{"formula": "Ne/1H-MoS2 (one Ne atom, free-standing monolayer, one top-side V_S)", "case": "at the maximum of the minimum-energy path through the sheet", "xc": "r²SCAN+rVV10", "remark": "within the noise", "real wavenumber along the path with the sheet held still [cm-1]": 60}